SbB3N4 (P-6m2), on the lattice of AlB3N4 by LDA → density of states within about 0.2 eV of the Fermi level 0.204 states/eV per atom
NbP (P6_3/mmc) by WC → density of states within about 0.2 eV of the Fermi level 0.424 states/eV per atom
TiN (P6_3/mmc), +2% uniaxial strain along [11-20] by PBEsol → density of states within about 0.2 eV of the Fermi level 0.552 states/eV per atom, energy relative to the unstrained cell 5.198 meV/atom, uniaxial stress, positive in tension 8.976 GPa
VSi (Cmmm) by LDA → density of states within about 0.2 eV of the Fermi level 0.738 states/eV per atom, mean Fermi velocity 4.431 10⁵ m/s
NbZrTaO6 (P3m1) by WC → density of states within about 0.2 eV of the Fermi level 0.719 states/eV per atom
LaNi2P2 (I4/mmm), +3.6% shear strain between [110] and [001] by PBE → density of states within about 0.2 eV of the Fermi level 0.392 states/eV per atom, energy relative to the unstrained cell 6.209 meV/atom, shear stress 3.552 GPa
YAuO3 (R32) by PBE → density of states within about 0.2 eV of the Fermi level 0.825 states/eV per atom
NbMoS2Se2 (P3m1) by PBE+D3(BJ) → density of states within about 0.2 eV of the Fermi level 0.472 states/eV per atom
TaHfC (P3m1) by WC → density of states within about 0.2 eV of the Fermi level 0.936 states/eV per atom, mean Fermi velocity 3.018 10⁵ m/s
KCu4Se3 (P4/mmm), +2.4% uniaxial strain along [100] by r2SCAN → density of states within about 0.2 eV of the Fermi level 0.430 states/eV per atom, energy relative to the unstrained cell 1.731 meV/atom, uniaxial stress, positive in tension 1.211 GPa
ZnGaAl (P4mm) by r2SCAN → density of states within about 0.2 eV of the Fermi level 0.317 states/eV per atom, mean Fermi velocity 12.82 10⁵ m/s
MoReSe4 (P-6m2) by PW91 → density of states within about 0.2 eV of the Fermi level 0.560 states/eV per atom
1H-CaAlSi, +1% biaxial strain in the (0001) plane by r2SCAN → density of states within about 0.2 eV of the Fermi level 0.318 states/eV per atom, mean Fermi velocity 6.928 10⁵ m/s, energy relative to the unstrained cell 2.591 meV/atom, mean in-plane stress, positive in tension 2.003 GPa
NbS2 (P-3m1) by GFN1-xTB (tight binding) → density of states within about 0.2 eV of the Fermi level 1.109 states/eV per atom, mean Fermi velocity 2.073 10⁵ m/s
Si3GeSn2 (Imm2), +1% biaxial strain in the (001) plane by PBE (remark: doubtful) → density of states within about 0.2 eV of the Fermi level 0.084 states/eV per atom
InPb2N (P6_3/mmc) by LDA+SOC → density of states within about 0.2 eV of the Fermi level 0.466 states/eV per atom